Computed values

rev-vdW-DF2 gives Al in place of one Ni atom 4.0 Å below the Ni/Si-terminated NiSi(111) surface (axes b < a < c) a h_Al above the clean-surface top atomic plane of -3.87 Å, an off-site relaxation distance of aluminum of 0.14 Å, a shortest Al–Si distance of 2.44 Å, a shortest Al–Ni distance of 2.58 Å, a QTAIM charge of Al of 1.86 e and a maximum displacement of the host atoms of 0.24 Å.